With r²SCAN, we obtain for O-vacancy defect near the interface of an amorphous ZrO₂ film on amorphous Al₂O₃ (0.1 Å into the amorphous Al2O3 from interface 1) (remark: one site in one model; shallow levels aren't counted; includes a wider rearrangement of the stack; a lower structure may be missing) a preferred charge state for a Fermi level at the valence band top of amorphous ZrO₂ of 2 e and an equilibrium charge state at E_F = E_C in a-ZrO₂ of 0.00 e.